Computed values

- thermal ALD of Cu on Cu(111) from Cu(dmap)2, then B2H6, doses: 10 Pa for 2 s then 100 Pa for 10 s, with 5 s purges, dmap: 1-dimethylamino-2-propoxide: a mean-field microkinetic model on optB88-vdW//rev-vdW-DF2 (worse than guessing on published processes) (remark: this model missed its lab check; the precursor already loosens a ligand as it lands; the model has no sink for the precursor's carbon, so any that stays limits growth; unlimited, CVD-like growth from an endless supply of gas, with solid B favoured) net GPC (Cu, 200 °C) 8300 atoms/nm², net GPC (Cu, 300 °C) 120000 atoms/nm², net GPC (Cu, 400 °C) 120000 atoms/nm²